Y3Si (space group Pnma), neutral Y vacancy (14-fold site), 32-atom cell, Y-rich; HSE (remark: doubtful: it includes the strain energy of another functional's geometry); energy of formation: 2.87 eV
tetragonal Ti5GaSb2 (space group #140), neutral vacancy on the Sb sublattice, pure-element reservoirs, 32-atom supercell; BEEF-vdW (remark: doubtful: it includes the strain energy of another functional's geometry); energy of formation: 3.48 eV
tetragonal Mg2AuGaSe4 (space group #121), neutral Mg-on-Au antisite, pure-element reservoirs, 32-atom supercell; SevenNet-0 (machine-learned potential); energy of formation: -2.18 eV
rhombohedral BaCa2As2O8 (space group #148), neutral vacancy on the As sublattice, pure-element reservoirs, 26-atom supercell; SCAN+rVV10 (remark: doubtful: it includes the strain energy of another functional's geometry); energy of formation: 9.24 eV
Au3Cu8 (space group C2/m), neutral Cu vacancy (site 3 of 4), 33-atom cell, Au-rich; vdW-DF2 (remark: doubtful: it includes the strain energy of another functional's geometry); energy of formation: -0.17 eV
tetragonal Y2Ni4AlSi3 (space group #115), neutral Al-on-Y antisite, pure-element reservoirs, 30-atom supercell; LDA (remark: doubtful: it includes the strain energy of another functional's geometry); energy of formation: 3.31 eV
tetragonal Sr2PtZn3Ga4 (space group #115), neutral vacancy on the Ga sublattice (site 3 of 3), pure-element reservoirs, 30-atom supercell; BEEF-vdW (remark: doubtful: it includes the strain energy of another functional's geometry); energy of formation: 0.85 eV
La6Al2O (space group Fm-3m), neutral Al vacancy, 36-atom cell, from the pure elements; GGA-PBEsol (remark: doubtful); energy of formation: 2.46 eV
Hf2TiS5Se, neutral vacancy on the S sublattice (site 3 of 5) in a sheet, pure-element reservoirs, 27-atom supercell; HSE (remark: doubtful: it includes the strain energy of another functional's geometry); energy of formation: 3.02 eV
tetragonal CaY2Cu (space group #123), neutral Y self-interstitial, pure-element reservoirs, 32-atom supercell; SevenNet-l3i5 (machine-learned potential) (remark: doubtful); energy of formation: 1.56 eV
orthorhombic CoPt5 (space group #38), neutral vacancy on the Pt sublattice (site 1 of 5), 36-atom cell, Co-rich growth conditions; r²SCAN; energy of formation: 0.95 eV
rhombohedral In4GaAsSb4 (space group #160), neutral As-on-In antisite (site 1 of 4), pure-element reservoirs, 30-atom supercell; r²SCAN; energy of formation: 1.63 eV
orthorhombic NbVW (space group #74), neutral vacancy on the W sublattice, pure-element reservoirs, 36-atom supercell; SOGGA11 (remark: doubtful: it includes the strain energy of another functional's geometry); energy of formation: 2.78 eV
monoclinic Hf3ZrO8 (space group #6), neutral Zr-on-Hf antisite (site 3 of 3), pure-element reservoirs, 48-atom supercell; r2SCAN+D3(BJ) (remark: doubtful: it includes the strain energy of another functional's geometry); energy of formation: 0.07 eV
orthorhombic HfRhAs (space group #62), neutral vacancy on the As sublattice, pure-element reservoirs, 24-atom supercell; HSE (remark: doubtful: it includes the strain energy of another functional's geometry); energy of formation: 3.68 eV
tetragonal Pd9AgBi2 (space group #123), neutral O at an interstitial site, pure-element reservoirs, 24-atom supercell; r2SCAN+rVV10 (remark: doubtful: it includes the strain energy of another functional's geometry); energy of formation: 0.65 eV